Simulation summary

At the CCSD(T)//ωB97X-D3(BJ) level, the reaction HfF2(NH2)(g) + e⁻ → HfF(NH2)⁻(g) + F(g) (remark: not checked against measurements) shows a thermochemical threshold energy at 0 K of 6.24 eV. At the DFT-PBEsol level, Ruddlesden-Popper Ba2ZrO4 ((001) film at -2% biaxial strain, space group I4/mmm, the ideal Ruddlesden-Popper cell's axes a ≤ b, single domain at 0 K and fixed strain) (remark: not checked against measurements; its symmetry isn't settled) shows a mean static permittivity of 33.2, a static permittivity normal to the film of 24.6, a static permittivity along a of 37.5, a static permittivity along b of 37.5 and a static permittivity along c of 24.6. According to transition-state theory on r²SCAN+rVV10, the reaction Mo(CO)6 → Mo(CO)6* (between the inhibitors) at a full inhibitor layer of trimethylamine (bound by NMe3 → C3H8N* + ½ H2; 3.3 per nm²) on clean (110) surface of molybdenum (1.54 nm² cell, gas at 10 Pa) (remark: not checked against measurements; from a constrained structure, not a true saddle; the top may be a constrained point on the way into the layer; with estimated vibrations) has a log10 of the prefactor of the reaction from the adsorbed state in s⁻¹ (250 °C) of 10.8 and a log10 of the rate constant of the reaction from the adsorbed state in s⁻¹ (250 °C) of 12.2. At the PBEsol on r²SCAN+rVV10 geometries level, a freestanding (111)-oriented cubic fluorite CeO2 (Fm-3m) film 5 cation layers thick (with 7 H2O taken up on each face per 51 Å² cell) (remark: the same calculation in r2SCAN+rVV10 missed its lab check) shows a surface energy (mean of both faces, relative to the crystal and free H2O at 0 K) of -0.82 J/m² and an energy change from the bare film (per H2O taken up, negative if favorable) of -0.747 eV. According to ωB97M-V/SMD//B3LYP-D4 with no outer waters, the aqueous [SiO(H2SiO4)(H3SiO4)(OH)]²⁻ ion (tetrahedral, singlet, ligand bound by 2 O, protonated at O ×5; ligand, in any protonation state: silicate) has a lowest Wiberg bond order from Si to the ligand's O of 0.63, a highest Wiberg bond order from Si to the ligand's O of 0.68, a Wiberg bond order from Si to oxo of 1.03 and a Wiberg bond order from Si to hydroxide of 0.70. At the LAK on r²SCAN geometries level, an O atom (bonded to 1 In and 2 Ga; 2.84 Å from the defect) at an O vacancy (charge 0; the missing O was bonded to 1 In, 1 Ga and 1 Zn; nearest metals Ga at 1.4 Å, Zn at 2.0 Å, In at 2.0 Å, In at 3.3 Å and Zn at 3.4 Å) in amorphous InGaZnO_x (In/Ga/Zn molar ratio 2/3/1) (remark: such values missed their lab check; a learned potential made the glass) shows a quadrupole coupling C_Q of ¹⁷O of 6.14 MHz. At the DFT (r2SCAN) level, Y replacing Ga in ZnInGaO4 (IGZO) in R3m shows a distance from the Y atom to its nearest neighbour, O (charge 0) of 2.12 Å and a displacement of the Y atom from the lattice site (charge 0) of 0.05 Å. At the RPBE ΔSCF on r²SCAN+rVV10 geometries level, a surface Ni atom (bonded to 5 Si, and to Si of the adsorbate; level with the adsorbate-free surface's top heavy atom) beside reacted Si2H6 (split into H4Si2 (on Ni) and 2 × H (on Si)) on clean (010) face of orthorhombic NiSi (Pnma, shortest axis b) (coverage 0.89 per nm²) (remark: its lab check passed, but had no case like this; the thin slab distorts; the surface is metastable, as it has a lower form; other products may be lower) shows a core-level Ni 2p3/2 binding-energy shift (relative to the substrate's own line) of -0.40 eV. According to PBE0-D3(BJ)//ωB97X-D3(BJ), the gas-phase electron-impact dissociative ionization e + Ni(CO)3(NH3) → Ni(CO)3⁺ + NH3 + 2e (remark: not checked against measurements; the double hybrid and the other functionals disagree) has a thermochemical threshold energy at 0 K of 8.46 eV. According to rev-vdW-DF2//r²SCAN+rVV10, the reaction O-SiH2I* + H → O-SiH2* + HI (ligand's removal by a hydrogen atom; following O-H* + SiH2I2 → O-SiH2I* + HI; the grafted Si is bonded to one O of the surface) on (101)-oriented alpha-cristobalite SiO2 with a silanol number of 4.9 OH/nm2 (all single silanols) (1.63 nm² cell) (remark: not checked against measurements; no other adsorption site was searched) has an adsorption energy before reaction (negative if bound) of -0.06 eV. According to HSE06 (relaxed in HSE06), a water interstitial (H2O or 2 OH) in amorphous In-Ga-Zn oxide of atomic ratio In:Ga:Zn = 2:1:3 (at a site beside a void where it rests at charge 0 as two hydroxyls, with O bonded to Zn at 2.08 Å, In at 2.20 Å, In at 2.30 Å, and O bonded to Zn at 2.00 Å, Zn at 2.01 Å, Zn at 2.31 Å, Fermi level at the conduction band minimum, against water vapour) (remark: a learned potential made the glass; not checked against measurements, and a related check on crystals missed; without dispersion; one site in one model; includes a lasting rearrangement of the glass) has a formation energy (charge 0) of -0.85 eV. At the DD-RSH-CAM level, the Ru interstitial in 3C-carborundum in F-43m (remark: this charge state isn't settled) shows a distance from the Ru atom to its nearest neighbour, Si (charge +2) of 2.14 Å, a distance from the Ru atom to its nearest neighbour, Si (charge +1) of 2.15 Å and a distance from the Ru atom to its nearest neighbour, C (charge -1) of 1.99 Å. According to r²SCAN-D4//ωB97X-D3(BJ), the process HfHF3(g) + e⁻ → HfF3(g) + H⁺(g) + 2e⁻ (remark: not checked against measurements) has a thermochemical threshold energy at 0 K of 16.90 eV. According to r²SCAN with spin–orbit coupling, fluorite-type PtSn2 in Fm-3m (r2SCAN structure) has a mean Fermi velocity of 9.34 ×10⁵ m/s. At the r²SCAN+rVV10//rev-vdW-DF2 level, the decomposition of adsorbed CCC to adsorbed C2 and adsorbed atomic carbon over the Si-terminated (011) surface of MnP-structured RhSi (lattice constants b < a < c) (remark: not checked against measurements) shows a reaction energy (each species adsorbed separately) of 0.75 eV. According to DFT (r2SCAN), Ru (elemental ruthenium) in P63/mmc (in tension along [0001], other stresses relaxed) has a lowest phonon frequency (over a small supercell's wavevectors without the translations, negative if imaginary, at 5% tensile strain) of 2.84 THz. According to r²SCAN ΔSCF on r²SCAN+rVV10 geometries, a Ta atom (in C6H20N4Ta; bonded to 4 N, and to N of the surface) of the adsorbed product of the step N-Ta(NMe2)4* + NH3 → N-Ta(NH2)(NMe2)3* + HNMe2 (earlier: Ta(NMe2)5 binds at N-H and loses NMe2 as HNMe2) on β-Si3N4(0001) slab terminated by 6.0 NH2 and 6.0 NH per square nanometer of surface (coverage 0.67 per nm²) (remark: not checked against measurements; the product may have lower forms; less sure for a transition metal in a compound) has a core-level Ta 4f7/2 binding-energy shift (relative to Ta bonded to 5 N in gaseous Ta(NMe2)5) of -0.67 eV, an initial-state part of the Ta 4f7/2 shift (relative to Ta bonded to 5 N in gaseous Ta(NMe2)5) of 0.00 eV and a final-state (screening) part of the Ta 4f7/2 shift (relative to Ta bonded to 5 N in gaseous Ta(NMe2)5) of -0.67 eV. At the scalar-relativistic r²SCAN level, a pair of neutral Ca and Hf atoms in vacuum (lowest electronic state found, head-on collision, by centre-of-mass energy) (remark: not checked against measurements; lacks spin-orbit coupling, which matters here) shows a distance of closest approach (at 1 eV) of 2.148 Å, a distance of closest approach (at 3 eV) of 1.922 Å, a distance of closest approach (at 10 eV) of 1.639 Å, a distance of closest approach (at 30 eV) of 1.369 Å and a distance of closest approach (at 100 eV) of 1.078 Å. At the LDA + Landauer transport level, the bcc Mo(110)/melt-quenched MoO2/bcc Mo(110) junction with a MoO2 thickness of about 10 Å (the lowest in energy of 3 small samples, listed from the bottom up, close-packed rows parallel) (remark: the same calculation in r2SCAN missed its lab check on sharp joins of pure metals; a learned potential made the glass; the film has reacted with the leads; its magnetic state is unsure) shows a specific resistance of 6.24 fΩ m², a mean electron reflection probability of 88.3 % and a Landauer conductance per area of 0.1415 ×10¹⁵ S/m². According to r²SCAN+rVV10, ZrO2:Ca,Ta (3.12 and 6.25 cat%, respectively) in the monoclinic P21/c phase (stress-free, one quasi-random Zr29Ta2CaO64 cell) (remark: not checked against measurements) has a Hill bulk modulus of 166 GPa and a Hill shear modulus of 92 GPa. According to transition-state theory on HSE06-D3(BJ)//r²SCAN+rVV10, the reaction GeH2(g) + H* → GeH3* (insertion in a surface bond) at a surface Si atom at a step's edge on stepped H-covered Si(001)-(2×1) with SB steps of the nonrebonded type (4.73 nm² cell) (remark: not checked against measurements) has a log10 of the rate constant of crossing the barrier in s⁻¹ (from the adsorbed state, 400 °C) of 10.1, a log10 of the rate constant of crossing the barrier in s⁻¹ (from the adsorbed state, 600 °C) of 10.6, a log10 of the rate constant of crossing the barrier in s⁻¹ (from the adsorbed state, 800 °C) of 11.0 and a log10 of the rate constant of crossing the barrier in s⁻¹ (from the adsorbed state, 1000 °C) of 11.2. According to rev-vdW-DF2, CH3N(CH)NH2 on Co(0001) has a shortest bond from adsorbate C to surface Co of 1.89 Å, a shortest bond from adsorbate N to surface Co of 2.02 Å, a longest C-N bond length within the adsorbate of 1.47 Å and a N-N bond length within the adsorbate of 1.45 Å. At the RPBE level, NiAl (nickel monoaluminide) in Pm-3m (in tension along [111], other stresses relaxed) (remark: past the first instability in r2SCAN) shows a true tensile stress (at 30% tensile strain) of 19.6 GPa. According to HISS, a regular Si-N bond near the interface of Si3N4 on the polar faces of GaN (1.1 Å into the amorphous Si3N4 from interface 2, the N face, (000-1), of GaN against Si3N4, total charge 0, reaction: Si-N + H2O → Si-OH + H-N) (remark: one path at one site in one model; the bonds that change differ from those named; an end point may not be fully relaxed; may include a change elsewhere in the stack; a higher saddle may be missing; more than one step, with one saddle converged; not checked against measurements) has an energy of the transition state relative to the neutral site alone and H2O in the gas of 1.54 eV.